According to r2SCAN+rVV10, the Au_n cluster (n = 3) adsorbed on a 1T-phase SnS2 monolayer (lowest-energy 2D structure, lying flat) (remark: the flat form may be barely stable, or a saddle) has a shortest Au-Au distance within the cluster of 2.62 Å, a shortest distance to a surface S atom of 2.49 Å, a net Bader charge on the cluster of 0.14 e, a net Hirshfeld spin moment on the cluster of 0.5 μB and an adhesion energy against the free cluster frozen in this shape (positive if bound) of 1.79 eV.